[r2SCAN+rVV10] NpBi2Rb2S6 [C2/m]: mean Bader effective charge Q_B of Rb = 0.82 e, mean Bader effective charge Q_B of Bi = 1.38 e, mean Bader effective charge Q_B of Np = 2.04 e, mean Bader effective charge Q_B of S = -1.07 e